First-principles data

We ran PBEsol on LiAg2Al (space group Fm-3m) (r2SCAN structure) and found that its mean Fermi velocity is 12.4 ×10⁵ m/s.
When YPtIn (space group P-62m) (r2SCAN structure) is calculated with r²SCAN + SOC, the mean Fermi velocity is 4.47 ×10⁵ m/s.
We ran r²SCAN on Ni2VGa (space group Fm-3m) (relaxed using the r2SCAN functional) (remark: the lattice has imaginary phonons at 295 K in one or more functionals) and found that its mean Fermi velocity is 2.95 ×10⁵ m/s.
We ran PBEsol on YSn2 (space group Cmcm) (r²SCAN geometry, c < a < b setting) and found that its mean Fermi velocity is 7.87 ×10⁵ m/s.
When NaTl-type LiCd (space group Fd-3m) (r2SCAN structure) is calculated with LAK, the mean Fermi velocity is 11.9 ×10⁵ m/s.
We ran r²SCAN on CaAuAl (space group Pnma) (structure optimized with r2SCAN, axes chosen so that c > a > b) and found that its mean Fermi velocity is 6.71 ×10⁵ m/s.
When RhGa3 (space group P42/mnm) (r2SCAN structure) is calculated with r²SCAN, the mean Fermi velocity is 3.96 ×10⁵ m/s.
When BaAg2As2 (space group I4/mmm) (r2SCAN structure) is calculated with HSE06, the mean Fermi velocity is 4.95 ×10⁵ m/s.